The initial uptake of Mo(CO)6 after the inhibitor butanoic acid (100 Pa; a full layer wherever it stays) on bare Mo(110) vs. a-SiO2 (4.1 OH/nm²) (P_prec = 10 Pa) was studied in transition-state theory on optB88-vdW//r2SCAN+rVV10 (no better than guessing on published processes) (remark: r2SCAN+rVV10 missed its lab check on sticking probabilities; first steps on ideal surfaces, not a film's selectivity; one patch of a glass that a learned potential made; the slab has a lower form; this approach missed its lab check on selectivity; uptake on Mo(110) is rough; uptake on SiO2 is rough), where its log10 of the uptake rate on Mo(110) over that on SiO2 (150 °C) equals -16.1.
Within LAK with a full core hole on r2SCAN geometries, an O atom (neighbours Ga at 1.87 Å (which has 4 O), Zn at 1.89 Å (4 O), Zn at 1.96 Å (4 O); 2.54 Å from the defect) at an O vacancy (charge 0; the missing O was bonded to 1 In and 3 Zn; nearest metals In at 1.6 Å, Zn at 1.8 Å, Zn at 2.2 Å, Zn at 2.6 Å and In at 3.2 Å) in a-InGaZnO4 (spectral broadening 1 eV, measured ZnO peak used as the energy calibration standard) (remark: not checked against measurements; a learned potential made the glass) is found to have a peak cross-section of the O K-edge absorption (1st of 4 peaks) of 1.05 Mb, a peak cross-section of the O K-edge absorption (2nd of 4 peaks) of 0.61 Mb, a peak cross-section of the O K-edge absorption (3rd of 4 peaks) of 0.55 Mb and a peak cross-section of the O K-edge absorption (4th of 4 peaks) of 0.48 Mb.
The reaction NH2* + aniline → NHPh* + NH3 (surface group's replacement) on (101) face of α-cristobalite (SiO2) bearing 4.9 NH2 per square nanometre (in-plane supercell area of 1.63 nm²) was studied in HSE06-D3(BJ)//r2SCAN+rVV10 (remark: not checked against measurements; the surface is metastable, as it has a lower form), where its activation barrier (from the adsorbed state) equals 1.58 eV, its transition-state energy (relative to the separated reactants) equals 0.80 eV, its reverse barrier (from the adsorbed products) equals 1.57 eV and its overall barrier (largest rise from any state to a later one, desorption included) equals 1.58 eV.
Si3Ge:As (P-4m2, [As] = 2.5×10²⁰ cm⁻³, 0.694% of Si sites) (ordered alloy, periodic array of neutral dopants, site beside 2 Si and 2 Ge, at the undoped r2SCAN lattice, site symmetry mm2, no spin-orbit coupling) was studied in TASK on r2SCAN geometries (remark: the same calculation in HSE06 missed its lab check; another form is close in energy, and other methods may prefer it; the sampled k-points may miss some valleys), where its Fermi level above the valence band edge equals 1.038 eV, its optical effective mass of the electrons equals 0.448 m_e and its unscreened plasma energy equals 0.879 eV.
Si0.5Ge0.5(100), with OH on each dimer's Si and H on its Ge, on alternate sides of the row, after replacing 0.8 OH per nm² by F (surface area of 1.23 nm² per cell) was studied in RPBE//r2SCAN+rVV10 (remark: one random arrangement of the alloy; r2SCAN+rVV10 missed its lab check on level shifts), where its shift of the vacuum level from the unmodified surface (against the potential deep in the slab) equals 0.21 eV.
one lead atom on free-standing monolayer 1H-WS2 with one tungsten vacancy (at the transition state for crossing the sheet) was studied in r2SCAN+rVV10, where its distance from the sheet's mid-plane equals 1.58 Å, its Bader charge of Pb equals 1.09 e, its Hirshfeld moment of Pb equals 0.02 μB, its net spin moment equals 2 μB, its shortest Pb-S distance equals 2.50 Å and its deformation energy of the sheet equals 2.03 eV.
Within rev-vdW-DF2//r2SCAN+rVV10, the reaction H* + H* → H2(g) (recombinative desorption; both atoms leave one Ge atom) with both atoms from the first of two neighbouring top atoms that aren't dimerised (GeH-H and GeH-H) on H/Ge(001)-(2×1) with ε∥ = −1.5% (A = 2.48 nm² per surface cell) (remark: not checked against measurements; includes a rearrangement after desorption) is found to have a desorption energy of the gaseous product of -0.20 eV.
Within LC-ωPBE-D3(BJ)/SMD//B3LYP-D4, aqueous Ga-As scission with HF as the etching species (GaCl2(H2O)-AsH2 cluster for GaAs) (explicit solvation by 3 further H2O, 1 mol dm⁻³ etchant, mechanism in which the metal first coordinates the new ligand) (remark: this method missed its lab check; the metal has fewer neighbors than in many solids, so may react far more easily than its film; the metal may hold too few waters; ωB97M-V's barriers on metals are below measured ones) is found to have a Gibbs energy barrier at 25 °C (largest rise from the reactants or any minimum reached first) of 35.7 kJ/mol and a log10 of the Eyring rate per bond in s⁻¹ (25 °C, 1 mol/L of etchant) of 6.5.
Within scalar-relativistic ωB97M-V, the Mg + Pd system (two neutral atoms in free space) (lowest-energy state found, with respect to the isolated atoms) (remark: not checked against measurements) is found to have an interaction energy (0.2 Å apart) of 10063.9 eV, an interaction energy (0.25 Å apart) of 6174.0 eV, an interaction energy (0.3 Å apart) of 4046.7 eV, an interaction energy (0.35 Å apart) of 2809.8 eV, an interaction energy (0.4 Å apart) of 2019.5 eV and an interaction energy (0.45 Å apart) of 1457.3 eV.
Within HSE06 + transition-state theory with a kT/h prefactor, a threefold-coordinated Ga with a dangling bond, bonded to two As and one O, near the interface of Al2O3 on the cation-terminated In0.5Ga0.5As(001) surface (0.5 Å into the In0.5Ga0.5As from interface 2, the lower cation-terminated (001) face of In0.5Ga0.5As against Al2O3, total charge 0, reaction: Ga-H → bare Ga + H in a nearby bond) (remark: one path at one site in one model; the bonds that change differ from those named; the products have a lower arrangement; not checked against measurements) is found to have a log10 of the zero-point-corrected reverse rate per second (at 125 °C) of 9.9 and a log10 of the zero-point-corrected reverse rate per second (at 400 °C) of 11.4.
Within ωB97X-D3(BJ), the product complex of the gas-phase protolysis RuCp2 + HCOOH → Ru(HCOO)Cp + CpH (S = 0) is found to have an entropy at 298 K and 1 bar relative to the separated reactants of -150.8 J/(mol K) and a total Hirshfeld charge on the first reactant's atoms of 0.28 e.
the gas-phase dissociative electron attachment e⁻ + IMe → C5H7N2⁻ (SMILES [CH2]n1[c-][n+](C)cc1) + H (parent molecule: 1,3-dimethylimidazol-2-ylidene) was studied in ωB97M-V//ωB97X-D3(BJ) (remark: not checked against measurements), where its thermochemical threshold energy at 0 K equals 3.71 eV.